Crystal; Space group; Case; Functional; Remark; Result
rhombohedral PdF3; R-3c; -; rMS-RPBEl; -; density of states N(E) averaged over approximately EF ± 0.2 eV 0.494 states/eV per atom
vulcanite CuTe; Pmmn; +4.5% biaxial strain in the (001) plane; HSE12s+SOC; -; "density of states N(E) averaged over approximately EF ± 0.2 eV 0.358 states/eV per atom; average Fermi velocity 7.029 10⁵ m/s"
tetragonal HfPd6Zn; P4/mmm; -; DFT (r2SCAN); -; V/N 15.2 Å³ per atom
tetragonal ScSnTe; P4/nmm; +1% equibiaxial strain in (001); DFT-PBEsol; -; (001) out-of-plane strain -0.657 %
tetragonal La2PdGa; P4/mmm; -; PET-OMat-S (machine-learned potential); -; "C44 17.63 GPa; νH 0.345; polycrystalline longitudinal elastic wave velocity vl 3.409 km/s; polycrystalline transverse sound velocity 1.657 km/s; Debye temperature ΘD from the average sound velocity 187.2 K"
tetragonal Hf3Ru2Cu; P4/mmm; -; SevenNet-l3i5 (machine-learned potential); -; bulk modulus B0 161 GPa
monoclinic Co2Fe3; C2/m; -1.2% equibiaxial strain in (001); hybrid DFT (HSE06); -; "density of states N(E) averaged over approximately EF ± 0.2 eV 0.270 states/eV per atom; spin polarization near the Fermi level -17.44 %; maximum local spin moment 3.208 μ_B; energy relative to the unstrained structure -0.730 meV atom⁻¹; direction-averaged in-plane stress σip (positive for tension) -1.009 GPa"
tetragonal Pt4Ni6LiAu; I4/mmm; -; HSE12s; doubtful; V/N 14.0 Å³ per atom
orthorhombic BaCdCu2O4; Cmmm; -; HISS; -; V/N 15.9 Å³ per atom
hexagonal InAl3Te4; P63mc; -; PET-MAD-S 1.6+D3(BJ) (machine-learned potential); -; formation energy -0.44 eV atom⁻¹
Cs3Rb3H3BrCl2; Cm; -; PET-MAD-S 1.6 (machine-learned potential); -; "polycrystalline transverse sound velocity 1.487 km/s; Debye temperature ΘD from the average sound velocity 149.6 K"
orthorhombic EuMg2Ag; Cmcm; -; DFT (r2SCAN); -; formation energy -0.23 eV atom⁻¹
Zn4La; I4/mmm; -; MS1; -; density of states N(E) averaged over approximately EF ± 0.2 eV 0.297 states/eV per atom
tetragonal Ba4LaNd3N4; I4mm; -; hybrid DFT (HSE06); -; total magnetic moment per atom 0.76 μ_B/atom
Rb2NaRhI4Br2; C2/m; -; DD-r2SCANH; -; computed bandgap energy 3.23 eV
MgZr3P; Pm-3m; -; MS2; -; density of states N(E) averaged over approximately EF ± 0.2 eV 0.640 states/eV per atom